Simulation summary

Q: What does r²SCAN give for a (010)-oriented CaAu4Si2 surface (Cmmm, no. 65) (terminated by 2 Au over Si)?
A: The work function is 4.23 eV.

Q: What does r²SCAN give for a (001)-oriented V7Cr surface (I4/mmm, no. 139) (terminated by 2 V over VCr)?
A: The work function is 3.53 eV.